With HSE06 hybrid DFT, we obtain for In2(CN2)3 (#162) a computed band gap of 3.51 eV.
Calculations on Be4TeSe3 (I-42m) with r2SCAN+rVV10 yield a formation energy of -0.80 eV/atom.
With r2SCAN+rVV10, we obtain for CoNi24Bi15S16 (#6) (remark: the magnetic order is undecided) a magnetic moment of 0.04 Bohr magnetons per atom.
Calculations on Mg3WO6 (#7) with r2SCANh yield a computed band gap of 4.52 eV.
With r2SCAN meta-GGA, we obtain for CuAlMo2O8(012) surface (#2) (remark: perhaps lowered by a distortion) a surface energy σ of 0.30 J/m².
Calculations on double perovskite Ca2ScOsO6 with r2SCAN meta-GGA yield a theoretical density of 5.73 g cm⁻³, a ΔE vs. competing phases of -36 meV atom⁻¹ and a crystal binding energy relative to isolated atoms of 6.12 eV/atom.
With HSE06 hybrid DFT, we obtain for ordered CdSe0.75S0.25 (#31) a computed band gap of 1.68 eV.
With HSE06 hybrid DFT, we obtain for SnHPO3 (#147) a computed direct gap Eg^dir of 4.85 eV and a computed fundamental gap including spin–orbit effects of 3.74 eV.